First-principles data

According to one-shot HSE06 on r2SCAN+rVV10 orbitals and geometries, an isolated slab with 8 metal-atom layers built from bulk ferroelectric Pca21 HfO2 in the (011) orientation (1 by 2 cell, polar axis c, positive face gains 3 F⁻ and negative face has as many O swapped out for F per 74 Å² cell) (remark: not checked against measurements; it may have no barrier to the lower form; only metastable; the k-mesh can miss a band edge) has an electron affinity from the bulk CBM at the positive polar surface of 2.13 eV and an electron affinity of the P− face measured from the bulk EC of 1.51 eV.